Crystal & Symmetry & Case & Method & Result & experiment \\
\hline
tantalum pentoxide & Cmmm, orthorhombic & neutral oxygen vacancy (V_O) (site 2 of 3), 28-site supercell & HSE06@PBE & theoretical widest gap near the Fermi level 2.512 eV; theoretical gap between filled and empty levels 1.551 eV & undoped Ta2O5 (phase not stated): band gap 4.0 eV \\
aluminum sulfide & I41md, tetragonal & neutral aluminum vacancy (V_Al), 40-site supercell & RS-DDH & theoretical widest gap near the Fermi level 2.648 eV; theoretical gap between filled and empty levels 2.648 eV; net spin moment of the cell 1 μB; largest spin moment on one atom 0.310 μB & undoped Al2S3 (wurtzite): band gap 4.1 eV (298 K) \\